First-principles data

ScCu$_2$YO$_4$ (P$\bar{3}$m1, No. 164) / r²SCAN / max. polar LO freq.: 733 cm⁻¹
AlIrFeZr (F$\bar{4}$3m, No. 216) / r²SCAN / max. polar LO freq.: 311 cm⁻¹
magnesium hexafluoroantimonate (C2, No. 5) / r2SCAN and r2SCAN+rVV10 / max. polar LO freq.: 733 cm⁻¹
barium nickel pyrophosphate (P$\bar{1}$, No. 2) / r2SCAN+U and HSE06 / max. polar LO freq.: 1259 cm⁻¹
Sr$_4$Se$_3$S (R$\bar{3}$m, No. 166) / r2SCAN and r2SCAN+rVV10 / max. polar LO freq.: 263 cm⁻¹
ZnDyPO (R$\bar{3}$m, No. 166) / r²SCAN / max. polar LO freq.: 568 cm⁻¹
AgBaAs (P$\bar{6}$m2, No. 187) / r2SCAN and r2SCAN+rVV10 / max. polar LO freq.: 185 cm⁻¹
Ba3CaSb2O9 (P-3m1) / r²SCAN / max. polar LO freq.: 762 cm⁻¹